Calculated properties

We ran DFT-PBEsol on the Si adatom on Ni/Si-terminated L12 Ni3Si(100) (top atoms shifted to the lowest form found in the cut's own cell) (remark: not checked against measurements; may include the magnetism of the slab's underside; uses lower magnetic states in which it wasn't relaxed) and found that its E_f^eff at 300 °C (relative to stoichiometric bulk) is 1.54 eV.
When V_O near the a-Al₂O₃/a-In₃GaZn₂O₈ interface (2.6 Å into the a-In₃GaZn₂O₈ from interface 1) is calculated with TASK (remark: one site in one model; a metastable level in HSE06; the glass itself may hold the carrier; the same calculation in HSE06 missed its lab check), the defect level (+1/0) above E_V of a-In₃GaZn₂O₈ is 1.27 eV.
We ran B2GP-PLYP-D3(BJ)//ωB97X-D3(BJ) on the gas-phase dissociative electron attachment e⁻ + ZnMe2(NMe3) → ZnMe(NMe3)⁻ (as loosely held pieces) + CH3 (remark: not checked against measurements) and found that its thermochemical threshold E_th(0 K) is 2.60 eV.
We ran RPBE on the (031) twin boundary in TiSi₂ with the C54 structure (conventional cell with a the shortest and c the longest edge) (remark: not checked against measurements) and found that its GBE (grain boundary energy) is 0.669 J m⁻².
We ran DFT-r2SCAN on Hf on Ga's site in β-Ga2O3 (C2/m) (charge +1, on the Ga site with 6 O at 1.94 to 2.07 Å, atom: O with 2 Ga at 1.86 to 1.99 Å and 1 Hf at 2.01 Å, 2.0 Å from the defect) and found that its ground-state q_Bader(O) is -1.30 e and its shift in the QTAIM atomic charge of O from its value in the defect-free crystal is 0.00 e.
When H₂O(ads) on NiSi(111) with Ni/Si termination is calculated with rev-vdW-DF2 (remark: this method missed its lab check on binding energies), the adsorption Gibbs free energy ΔG_ads(T, p) at T = 200 °C and p = 10 Pa, harmonic approximation is 0.52 eV, the adsorption Gibbs free energy ΔG_ads(T, p) at T = 300 °C and p = 10 Pa, harmonic approximation is 0.74 eV and the adsorption Gibbs free energy ΔG_ads(T, p) at T = 400 °C and p = 10 Pa, harmonic approximation is 0.96 eV.
When 3C-SiC:Te (F-43m, 0.926% of Si sites, [Te] = 4.5×10²⁰ cm⁻³) (neutral dopants on a regular lattice, r2SCAN cell of the dopant-free crystal, SOC off) is calculated with DFT-r2SCAN (remark: the same calculation in HSE06 missed its lab check), the calculated shift in band-gap energy when the undoped host is given as many electrons, balanced by a uniform positive background charge is -0.008 eV, the optical mass m_opt with the donors replaced by host atoms and jellium at the same free-electron count is 0.349 mₑ and the Drude plasma frequency of the pristine host with the same electron concentration and a uniform compensating background is 1.88 eV.
When an O atom (bonded to 1 Ga and 3 Zn; 2.89 Å from the defect) at an O vacancy (charge +2; the missing O was bonded to 2 Ga and 1 Zn; nearest metals Zn at 2.0 Å, Ga at 2.2 Å, Ga at 2.3 Å, Ga at 2.5 Å and Ga at 3.3 Å) in a-InGaZnO (In:Ga:Zn = 2:1:1) is calculated with HSE06 on r2SCAN geometries (remark: such values missed their lab check; a learned potential made the glass), the NQCC C_Q for ¹⁷O is -2.91 MHz.
We ran r2SCAN+rVV10 on wurtzite AlN with Lu on 16.7% of the cation sites ((0001) film at -3% biaxial strain, one quasi-random Al40Lu8N48 cell) and found that its mean Born effective charge of aluminum at right angles to the c axis is 2.57 e, its Z*_33(Al), mean, with axis 3 along c is 2.69 e, its mean Born effective charge of lutetium at right angles to the c axis is 2.91 e, its Z*_33(Lu), mean, with axis 3 along c is 3.06 e, its mean Born effective charge of nitrogen at right angles to the c axis is -2.63 e and its Z*_33(N), mean, with axis 3 along c is -2.75 e.
When a single Ir adatom at an A step (with a square microfacet), with Co in every second site of its edge, of Ir(111) is calculated with r2SCAN+rVV10 (remark: this method missed its lab check on barriers; the adatom is metastable, as it's lower once it enters or rearranges the surface; the added element's arrangement is assumed), the E_d on the upper terrace (hop mechanism) is 0.344 eV, the energy barrier for hops parallel to the step, at its lower edge is 1.455 eV, the interlayer hopping barrier E_a, upper step edge → lower terrace is 0.854 eV, the saddle-point energy for hopping down the step relative to the terrace-diffusion saddle point is 0.135 eV, the downhill exchange barrier at the step, from the upper edge is 0.179 eV and the E_ES (exchange), descent saddle relative to terrace saddle is -0.541 eV.
When a vacuum-separated ZrO₂ (010) slab containing 6 cation planes and constructed from the non-centrosymmetric orthorhombic structure (space group Pca2_1) (P ∥ c, 2 × (O → NH) per face, 27 Å² cell) is calculated with r2SCAN+rVV10 (remark: not checked against measurements; sensitive to the arrangement of H), the vacuum-level difference ΔE_vac between the two sides (absolute value) is 0.00 eV and the change in ionization potential relative to the bare film (from the bulk VBM, averaged over both surfaces) is -1.46 eV.
We ran DFT-HSE06 on the Hᵢ-O_F associate in alpha-CaF₂ (charge-state-specific ground-state geometry) (remark: the supercell may bias an open shell's anisotropy; not checked against measurements) and found that its change in defect formation energy at -1.5% volumetric strain under hydrostatic deformation, charge state +1, Fermi level at the VBM is 61 meV, its change in defect formation energy at +1.5% volumetric strain under hydrostatic deformation, charge state +1, Fermi level at the VBM is -61 meV, its change in defect formation energy at -2% biaxial strain in the (001) plane, most favorable orientation, charge state +1, Fermi level at the VBM is 87 meV, its change in defect formation energy at +2% biaxial strain in the (001) plane, most favorable orientation, charge state +1, Fermi level at the VBM is -79 meV, its strain-induced shift in formation energy for the lowest-energy defect orientation, uniaxial stress along [110], -1% strain, q = +1, E_F = E_VBM is -11 meV and its strain-induced shift in formation energy for the lowest-energy defect orientation, uniaxial stress along [110], +1% strain, q = +1, E_F = E_VBM is -40 meV.
When the C₂H₅ + H⁻ channel of DEA to gaseous C₂H₆ (parent molecule: ethane) is calculated with CCSD(T)//ωB97X-D3(BJ) (remark: not checked against measurements), the thermochemical threshold E_th(0 K) is 3.56 eV.
We ran r2SCAN+rVV10 on Yb-doped wurtzite AlN with Yb on 25% of cation sites (0 GPa, one Al₃₆Yb₁₂N₄₈ quasirandom supercell, lowest of the unconstrained ferroelectric switching paths found, 48 formula units) (remark: not checked against measurements) and found that its energy barrier for polarization reversal is 69.6 meV per formula unit.
When a surface O atom (bonded to H and Hf; accepting an H bond from O, donating an H bond to O; 1.5 Å below the surface's top heavy atom; one of 2 alike) of HfO₂ (amorphous, 6.7 surface OH per nm²) is calculated with r2SCAN on r2SCAN+rVV10 geometries (remark: one small patch, and a learned potential made the glass), the ground-state partial charge on O from Bader analysis is -1.32 e, the Bader charge on O in the core-hole state, including the charge of the hole is -0.79 e and the spread of the O 1s initial-state shifts across like atoms (highest minus lowest) is 0.22 eV.
We ran HSE06 on r2SCAN geometries on an excess Cu atom in non-crystalline GeSe (in charge state +1, E_F = (E_VBM + E_CBM)/2, averaged over the most favourable site per cell) (remark: not checked against measurements; a learned potential made the glass) and found that its E_sol (ref. free Cu atom) is -3.16 eV.